Simulation summary

crystal; space group; case; method; remark; result
amorphous Si36N22C28H54 (SiCN:H, [H] = 39 at.%); -; one NO molecule, most stable site in a single supercell, center 2.64 Å from the nearest unperturbed host atom, shortest guest–host distance d(N–H) = 2.39 Å; r2SCAN+rVV10; "not checked against measurements; the glass is a bond-switching model; the search can miss sites where the gas takes an electron or reacts"; "E_sol (vs. free gas, < 0 if bound) -0.30 eV; zero-point energy correction to the solution energy 0.02 eV"
reaction Ru(tmm)(CO)3* → Ru(CO)3* + tmm* on Ru(0001) precovered with 10.1 H per nm²; -; 1.59 nm² cell, tmm: trimethylenemethane; harmonic transition-state theory on rev-vdW-DF2; "this method missed its lab check on clean surfaces' barriers; an adsorbed state may be short-lived; the search may have missed a lower arrangement of the layer; DFT didn't follow the whole path; may be too fast, as any rise to the separated fragments isn't counted"; "log10 of the rate constant of the forward reaction in s⁻¹ at 200 °C 8.7; log10 of the rate constant of the forward reaction in s⁻¹ at 300 °C 9.4; log10 of the rate constant of the forward reaction in s⁻¹ at 400 °C 9.9"
α-quartz silica; No. 154; iridium at an interstitial site, charge +1, spin 1, about C2 symmetry, nucleus: Ir with 2 O at 2.08 Å, part of the defect and with the most spin; DD-PBE0 on HSE06 geometries; -; spin density integrated over the atom's Voronoi cell 1.725 electrons
an adlayer of CoCp on Co/Si-terminated CoSi2(110); -; 1.21 nm² cell; RPBE//rev-vdW-DF2; not checked against measurements; "average formation energy per adsorbate at a coverage of 0.8 nm⁻², relative to bulk Co and gas-phase CH4 and H2 5.79 eV; average formation energy per adsorbate at a coverage of 1.6 nm⁻², relative to bulk Co and gas-phase CH4 and H2 5.44 eV; average formation energy per adsorbate at a coverage of 2.5 nm⁻², relative to bulk Co and gas-phase CH4 and H2 5.87 eV; average formation energy per adsorbate at a coverage of 3.3 nm⁻², relative to bulk Co and gas-phase CH4 and H2 6.28 eV"
TiI4 on Si0.5Ge0.5(100)-(2×1):H, one H on every dimer atom; -; molecular adsorbate, areal density 0.82 nm⁻²; r2SCAN+rVV10; "not checked against measurements; one random arrangement of the alloy"; electronic adsorption energy ΔE_ads, exothermic negative -0.49 eV
GeH(GeH3)(OH)-H oxidation at the Ge-H bond (Ge cluster model, oxidant: HO2⁻, solvent: water); -; 3 extra explicit H2O, [etchant] = 1 M, multistep oxidation pathway; LC-ωPBE-D3(BJ)/SMD//B3LYP-D4; "this method missed its lab check; ωB97M-V's barriers for Ge and SiGe are far above those from measured etch rates"; "Δ‡G at 25 °C (greatest increase from the reactants or any preceding local minimum) 136.7 kJ/mol; log10 of the pseudo-first-order Eyring rate constant per bond in s⁻¹ at 25 °C and 1 mol/L etchant -11.2"
gas-phase ion-pair formation e⁻ + ZnMe(OiPr) → ZnMe⁻ + OiPr⁺ (rearranged) + e⁻; -; -; PBE0-D3(BJ)//ωB97X-D3(BJ); not checked against measurements; thermodynamic threshold energy at 0 K 8.52 eV
H at the Σ13 (510)[001] symmetric tilt grain boundary in bcc Mo; -; one solute atom per 0.76 nm²; r2SCAN; only its sign was checked against measurements; "ΔW_sep per solute atom (Rice-Wang), solute at the most stable site of either fracture surface, negative for embrittlement -0.42 eV; change in work of separation per unit area (solute at its most stable site on either fracture surface) -0.09 J/m2"
the reaction Rh(CH2CHCH2)3* → Rh(CH2CHCH2)2(CH2CHCH)* + H* on Rh(111) precovered with 12.7 H per nm²; -; 1.57 nm² cell; optB88-vdW//rev-vdW-DF2; "the same calculation in rev-vdW-DF2 missed its lab check on clean surfaces' barriers; any barrier to entering the layer is left out"; apparent activation energy relative to the gas-phase reactant -0.58 eV
bixbyite indium oxide; -; nitrogen at an interstitial site, charge 0, spin 1/2, about C1 symmetry, nucleus: In with 6 O at 2.07 to 2.30 Å, 2.99 Å from the atom with the most spin; PBEsol on HSE06 geometries; -; "CQ(¹¹⁵In) 178 MHz; spin density integrated over the atom's Voronoi cell 0.000 electrons"
Sr adatom on free-standing 1H-WS2 monolayer with a W monovacancy; -; -; rev-vdW-DF2 on r2SCAN+rVV10 geometries; the same calculation in r2SCAN+rVV10 missed its lab check; "E_bind at the most favourable binding site, free-atom reference, positive when bound 4.32 eV; energy at the penetration transition state, referenced to the free atom -3.06 eV; energy change from an adatom on the pristine sheet to the most stable site -3.47 eV; energy difference between the penetration transition state and an adatom on the pristine sheet, positive if the transition state is higher -2.21 eV"
Cd–Ta pair (neutral atoms, isolated); -; head-on approach along the lowest potential curve found, at the stated c.m. energy; scalar-relativistic r2SCAN; not checked against measurements; "minimum approach distance at an energy of 300 eV 0.967 angstrom; minimum approach distance at an energy of 1000 eV 0.730 angstrom; minimum approach distance at an energy of 3000 eV 0.538 angstrom"
Nb_Mo in free-standing monolayer 2H-MoSe2; -; -; r2SCAN+rVV10; -; ground-state charge for electron chemical potential at midgap -1 e
amorphous InGaZnO4 of low density (5.24 g/cm³); -; "O atom (bonded to 1 Ga and 3 Zn; 3.69 Å from the defect) at interstitial H (charge -1; as H on metal; nearest metals Ga at 1.5 Å, Ga at 2.8 Å, Zn at 3.0 Å, Ga at 3.1 Å and Zn at 3.7 Å)"; r2SCAN; "not checked against measurements; a learned potential made the glass; usually not the lowest form at this charge; without the cell's charged background, about 0.2 eV higher per unit of positive charge; with the core hole its sign may differ"; "O 1s XPS binding energy shift (initial-state approximation) referenced to the mean of all O sites in the defect-free film -0.03 eV; defect-induced initial-state shift in the O 1s binding energy of the same atom 0.11 eV"
3C-SiC; F-43m; N on C's site next to a vacancy of C, in its lowest form at each charge; HSE06; not checked against measurements; "lowest principal elastic dipole moment at charge +1 and EF = Ev (positive sign: defect expands the lattice) -16.1 eV; middle eigenvalue of the elastic dipole tensor, charge state +1, EF at the valence band maximum (positive for lattice expansion) -14.3 eV; largest eigenvalue of the defect force-dipole tensor at charge +1, with the Fermi level at the valence band edge (positive when the defect expands the lattice) 7.7 eV"
layered hexagonal (held flat) AlN with Sc on 16.7% of the cation sites; -; clamped to the wurtzite phase's (0001) plane at -1% biaxial strain, one quasi-random Al40Sc8N48 cell; HSE06 on r2SCAN+rVV10 geometries; not checked against measurements; "E_VBM − E_VBM(wurtzite film), aligned at the anions 1.68 eV; lowest unoccupied eigenvalue with the wurtzite film's set to zero (anion alignment) -0.45 eV"
polar orthorhombic (Pca21) Hf0.5Zr0.5O2 with Ta on 6.25% of the cation sites and N on 3.12% of the anion sites; -; stress-free, one quasi-random Hf15Zr15Ta2O62N2 cell, uniform polarization reversal with oxygen crossing the cation planes, through Pbcm; HSE06 on r2SCAN+rVV10 geometries; -; calculated band gap Eg (at the transition state) 4.88 eV
second transition state in the aqueous cleavage of the Si-O bond of Si(C2H5)(OH)2-OSiH3 (a cluster model of a low-k film or a silane's monolayer) by HF with H3O⁺; -; "3 further explicit waters, etchant at 1 mol/L, its parts already together, associative path; at this point: H transfer"; ωB97M-V/SMD//B3LYP-D4; -; "WBI of the Si–O bond to the leaving group 0.43; IAO-derived charge of the silicon center 1.83 e; leaving O atom charge (IAO) -0.92 e"
the gas-phase dissociation RhOCl → RhO + Cl; -; -; B2GP-PLYP-D3(BJ)//ωB97X-D3(BJ); not checked against measurements; energy required to break the bond at T = 0 K 3.25 eV
TiN (titanium nitride); No. 225; F_i diffusion; r2SCAN; not checked against measurements; "migration energy for three-dimensional diffusion excluding zero-point energy 1.15 eV; ZPE-corrected migration barrier for 3D diffusion 1.12 eV"
m-Hf0.5Zr0.5O2 (space group P21/c) with substitutional Y at 6.25% and Sc at 6.25% of cation sites plus charge-compensating vacancies at 3.12% of O sites; -; fully relaxed, single Hf14Zr14Y2Sc2O62 SQS; r2SCAN; not checked against measurements; ε∞ (mean) 4.56
amorphous In-Ga oxide (In:Ga = 1:1); -; Ga atom (bonded to 4 O at 1.81 to 1.92 Å), defect-free, quenched sample 4; LAK on r2SCAN geometries; "such values missed their lab check; a learned potential made the glass"; gallium-71 quadrupolar coupling C_Q 21.2 MHz
one Ag atom on free-standing monolayer 1T-HfSe2 with two Se vacancies, one in each face and as close as they can be; -; where it lands; r2SCAN+rVV10; this method missed its lab check; vertical distance from the sheet midplane 1.61 angstrom
reaction tmeda* → CH3N(CH2)CH2CH2N(CH3)CH3* + H* on Ni/Si-terminated NiSi(111); -; tmeda: tetramethylethylenediamine; harmonic transition-state theory on r2SCAN+rVV10//rev-vdW-DF2; the same calculation in rev-vdW-DF2 missed its lab check on barriers; "log10 of the rate constant of the forward reaction in s⁻¹ at 200 °C -0.9; log10 of the rate constant of the forward reaction in s⁻¹ at 300 °C 1.7; log10 of the rate constant of the forward reaction in s⁻¹ at 400 °C 3.6; log10 of the reverse rate coefficient in s⁻¹ per surface site at 300 °C, for unit coverages of the reacting species -3.0; log10 of the reaction probability per gas-surface collision at 300 °C -1.3"
layered hexagonal (held flat) AlN with Zn on 25% of the cation sites and Hf on 25% of the cation sites; -; stress-free, one quasi-random Al24Zn12Hf12N48 cell; HSE06 on r2SCAN+rVV10 geometries; not checked against measurements; "ΔE_VBM with respect to the wurtzite phase (aligned at anion sites) 0.53 eV; conduction band edge position relative to the wurtzite conduction band edge, aligned at the anions -0.30 eV"
oxygen vacancy in amorphous In–Ga–O (In:Ga = 2:1); -; average over sites; HSE06; "a learned potential made the glass; not checked against measurements; the RPA puts such levels lower in energy; leaves out sites that trap nothing, so probably too deep for the whole film; some of its traps are shallow in r2SCAN, and may ionise in a larger cell"; "(2+/0) defect level below the bottom of the conduction band -0.45 eV; EC − ε(+2/0) after any downhill hop in each charge state -0.60 eV; EC − ε(+2/0), both charge states at one site -0.26 eV"
amorphous In-Ga-Zn oxide (In:Ga:Zn = 2:1:1); -; O atom (bonded to 2 In and 1 Ga at 1.93 to 2.17 Å), defect-free, quenched sample 1; r2SCAN; "such values missed their lab check; a learned potential made the glass"; "C_Q(¹⁷O) 2.85 MHz; electric field gradient asymmetry parameter 0.57"
Al3Zr (zirconium trialuminide); No. 221; zirconium self-interstitial; r2SCAN; not checked against measurements; "migration volume 0.6 Å3; ν0 (Vineyard) 31 THz; absolute value of the saddle-point imaginary phonon frequency 2.9 THz"
amorphous In-Ga-Zn oxide (In:Ga:Zn = 1:3:6); -; "O atom (neighbours Ga at 1.84 Å (which has 4 O), Zn at 1.89 Å (3 O), In at 2.06 Å (5 O); 2.56 Å from the defect) at an O vacancy (charge +2; the missing O was bonded to 1 In and 3 Zn; nearest metals Zn at 2.2 Å, In at 2.4 Å, Zn at 2.8 Å, Ga at 3.0 Å and Zn at 3.0 Å), 1 eV broadening, energy scale calibrated to ZnO's measured peak"; r2SCAN with half a core hole; "such values missed their lab check; a learned potential made the glass"; "onset energy of the oxygen K-edge NEXAFS spectrum at the 0.25 Mb level 532.21 eV; centre of gravity of the oxygen K-edge X-ray absorption spectrum over 528–548 eV 538.78 eV; O K-edge NEXAFS peak position (1st of 4) 534.3 eV; E_peak (O K-edge XAS, 2nd of 4 peaks) 536.9 eV; photon energy at the 3rd of 4 O K-edge absorption maxima 539.1 eV; position of the 4th of 4 absorption peaks at the O K edge 542.3 eV"
bare (111) face of copper; -; "reaction [C8H17S]* + HfCl4 → Cl* + [C8H17S]HfCl3 at a full inhibitor layer of 1-octanethiol (bound by OctSH → C8H17S* + ½ H2; 6.1 per nm²), less one molecule per cell,, simulation cell cross-section 1.48 nm²"; optB88-vdW//r2SCAN+rVV10; "not checked against measurements; the separated products may be too high"; reaction energy to the fully separated products, referenced to the separated reactants 1.62 eV
one Pd atom on free-standing single-layer trigonal-prismatic (1H) MoS2 with one top-face S vacancy, at 2% biaxial tensile strain; -; -; RPBE on r2SCAN+rVV10 geometries; the same calculation in r2SCAN+rVV10 missed its lab check; "E_bind at the most favourable binding site, free-atom reference, positive when bound 3.37 eV; energy at the penetration transition state, referenced to the free atom 1.76 eV; energy change from an adatom on the pristine sheet to the most stable site -1.73 eV; energy difference between the penetration transition state and an adatom on the pristine sheet, positive if the transition state is higher 3.40 eV"
the gas-phase reaction FeCpI(CO)2 → FeCpI(CO) + CO; -; -; ωB97M-V//PBE0-D3(BJ); "this method missed its lab check; unsure, as CCSD(T) disagrees; a ground state's spin is unsure"; "bond-breaking enthalpy at 298 K 93.8 kJ/mol; ΔrG (298 K, 1 bar) 40 kJ/mol; ΔrG (500 K, 1 bar) 4 kJ/mol; ΔrG (700 K, 1 bar) -32 kJ/mol"